DFT results

Calculations on Cu2AlTeSe2 in Cmc21 with r2SCAN+D3(BJ) yield a D(E) averaged from about 0.4 eV below to about 0.4 eV above EF of 0.527 states/eV per atom. With r2SCAN+D3(BJ)-ATM, we obtain for the (100) surface of TiCu2 in Cmcm (15.7 Å film) a D(E) averaged from about 0.4 eV below to about 0.4 eV above EF of 0.816 states/eV per atom. Calculations on a neutral zirconium vacancy defect (Vac_Zr) in Zr4GaSi in #97 (24-atom cell) with r²SCAN yield a D(E) averaged from about 0.4 eV below to about 0.4 eV above EF of 0.871 states/eV per atom. With optB88-vdW, we obtain for neutral silver on the aluminum site (Ag_Al) in LaYAgAl in #216 (32-atom cell) a D(E) averaged from about 0.4 eV below to about 0.4 eV above EF of 0.952 states/eV per atom. Calculations on a neutral Pd vacancy (site 4 of 4) in Pd4Te5S3 in P3m1 (36-atom cell) with r²SCAN yield a D(E) averaged from about 0.4 eV below to about 0.4 eV above EF of 0.459 states/eV per atom. Calculations on neutral interstitial gallium (Ga_i) in AuGa2Se4 in #111 (28-atom cell) with r²SCAN yield a D(E) averaged from about 0.4 eV below to about 0.4 eV above EF of 0.239 states/eV per atom. With HSE12s, we obtain for a neutral platinum vacancy defect (Vac_Pt) in NbPtCu in #187 (36-atom cell) a D(E) averaged from about 0.4 eV below to about 0.4 eV above EF of 0.442 states/eV per atom. With r2SCAN+D3(BJ)-ATM, we obtain for a neutral yttrium vacancy defect (Vac_Y) (site 2 of 4) in Y4ScSe7 in #8 (36-atom cell) a D(E) averaged from about 0.4 eV below to about 0.4 eV above EF of 0.005 states/eV per atom. With rVV10, we obtain for a neutral tungsten vacancy defect (Vac_W) in Nb2WCo9 in #123 (48-atom cell) (remark: doubtful: the average over energy may be far from the value at the Fermi level itself, and can even change the other way) a D(E) averaged from about 0.4 eV below to about 0.4 eV above EF of 1.183 states/eV per atom. With v2-sregTM, we obtain for CoNiAs in Pnma a D(E) averaged from about 0.4 eV below to about 0.4 eV above EF of 0.606 states/eV per atom. With DFT-LDA, we obtain for La5Sn2O12 in C2/m a D(E) averaged from about 0.4 eV below to about 0.4 eV above EF of 0.795 states/eV per atom. With DFT-LDA, we obtain for a neutral Sn vacancy (next to 12 Ag) in Ag11CuSn3Sb in Pmm2 (32-atom cell) a D(E) averaged from about 0.4 eV below to about 0.4 eV above EF of 0.293 states/eV per atom. Calculations on Fe11Ni2Co2Pt in P4/mmm (middle pair) with HSE yield a D(E) averaged from about 0.4 eV below to about 0.4 eV above EF of 0.265 states/eV per atom, a degree of spin polarisation around EF of -9.66 %, a net μ_spin per cell of 39.75 μB and a largest on-site spin moment of 3.299 μB. With HSE, we obtain for Eu substituting for Sr in SrSi2 in R-3m (1 in 8) a D(E) averaged from about 0.4 eV below to about 0.4 eV above EF of 0.121 states/eV per atom, a degree of spin polarisation around EF of 4.97 %, a net μ_spin per cell of 7.033 μB and a largest on-site spin moment of 6.962 μB. Calculations on a neutral nitrogen vacancy defect (Vac_N) (site 1 of 2) in ScTi5N6 in #12 (36-atom cell) with optPBE-vdW yield a D(E) averaged from about 0.4 eV below to about 0.4 eV above EF of 0.412 states/eV per atom. Calculations on a neutral aluminum vacancy defect (Vac_Al) (next to 6 Al, 4 Rh and 4 Ru) in RuRh2NiAl4 in #99 (32-atom cell) with r2SCAN+SOC yield a D(E) averaged from about 0.4 eV below to about 0.4 eV above EF of 0.392 states/eV per atom.